According to HSE06, Sr$_{3}$MoO$_{6}$ in C2/m, #12 has a cell volume per atom of 14.8 Å³/atom. At the EAM (force field) level, Au$_{4}$Cu in I4/mmm, #139 shows a bulk elastic modulus of 154 GPa. According to r²SCAN, W$_{2}$CuCS$_{2}$ in P3m1, #156 has a density of electronic states g(E) within roughly 0.2 eV on either side of the Fermi level of 0.535 states/eV per atom, an unscreened plasma energy averaged over polarisation directions of 2.996 eV, a free-carrier plasma energy in the ab plane of 3.430 eV, a free-carrier plasma energy in the c direction of 1.844 eV, a ⟨ρλ⟩ (orientational average) of 16.24 10⁻¹⁶ Ω m² and an ab-plane ρ × λ of 12.57 10⁻¹⁶ Ω m². At the r²SCAN level, Cu$_{2}$CdGeS$_{2}$Te$_{2}$ in Fmm2, #42 shows a mass per unit volume of 5.470 g/cm³, an average nearest-neighbor distance of 2.416 Å, an a-axis length of 8.240 Å, a b-axis length of 8.285 Å, a lattice parameter c of 11.23 Å and an average distance from the Cu site to its 4 nearest neighbors of 2.449 Å. According to r²SCAN+SOC, Mg$_{2}$AuRh in Fm$\bar{3}$m, #225 has an E$_{form}$ of -0.57 eV per atom. At the SevenNet-0 (machine-learned potential) level, ZnAl4Si in I41/amd shows a cell volume per atom of 18.0 Å³/atom. At the LMBJ level, BaSrGa$_{4}$O$_{8}$ in F$\bar{4}$3m, #216 shows a conduction-band effective mass of 0.41 m0. At the rev-vdW-DF2 level, Cu$_{2}$CdGeTeSSe$_{2}$ in Cm, #8 shows a cell volume per atom of 24.3 Å³/atom.